Calculated properties

W2SiGe3 (space group Amm2) was studied in r²SCAN, where its ρ(300 K) equals 19 micro-ohm cm. orthorhombic TiMoPtAl₅ (space group Pmm2) was studied in PBEsol, where its ρ(300 K) equals 66 micro-ohm cm. Within r²SCAN, hexagonal HfV₂B₆ (space group P6/mmm) is found to have a ρ(300 K) of 11 micro-ohm cm. Within PBEsol, orthorhombic SrRhNi (space group Imma) is found to have a ρ(300 K) of 25 micro-ohm cm. Ir3Rh (space group Pm-3m) was studied in r²SCAN, where its ρ(300 K) equals 6 micro-ohm cm. NbVSi (space group P4/nmm) was studied in r²SCAN, where its ρ(300 K) equals 22 micro-ohm cm. Within r²SCAN, hexagonal TiNiC (space group P6̄2m) (remark: doubtful) is found to have a ρ(300 K) of 79 micro-ohm cm. orthorhombic V₅Ag (space group Cmmm) was studied in PBEsol, where its ρ(300 K) equals 35 micro-ohm cm.